HISS predicts that an O vacancy near the interface of amorphous La2O3 on amorphous HfO2 (5.4 Å into the amorphous HfO2 from interface 1, at a site bonded to 3 Hf) (remark: one site in one model; not converged with the cell's size; a lower structure may be missing; the same calculation in HSE06 missed its lab check) has an effective correlation energy U (negative for negative-U behavior), charge state +1 of -0.61 eV.
HISS predicts that C_Si near the 4H-SiC(11$\bar{2}$0)/SiO$_{2}$ interface (distance to interface 2 = 2.1 Å, in a-SiO$_{2}$, O coordination number 4) (remark: one site in one model; not converged with the cell's size; the same calculation in HSE06 missed its lab check) has an effective correlation energy U (negative for negative-U behavior), charge state +1 of 0.43 eV.